First-principles data

C₈H₅BrO₄ in P1̄; r²SCAN+rVV10; average Bader charge of C: 0.41 e; average Bader charge of H: 0.33 e; average Bader charge of O: -1.24 e; average Bader charge of Br: 0.02 e
LaMgPd4Sb2 in R-3m; r²SCAN; average Bader charge of La: 1.60 e; average Bader charge of Mg: 1.61 e; average Bader charge of Pd: -0.78 e; average Bader charge of Sb: -0.05 e
lithium cobalt manganese oxide Li₃CoMnO₅ in C2/m; r²SCAN+U; average Bader charge of Li: 0.90 e; average Bader charge of Co: 1.47 e; average Bader charge of Mn: 1.98 e; average Bader charge of O: -1.23 e
MnCoRh6 in P4/mmm; r²SCAN; average Bader charge of Mn: 0.91 e; average Bader charge of Co: 0.51 e; average Bader charge of Rh: -0.24 e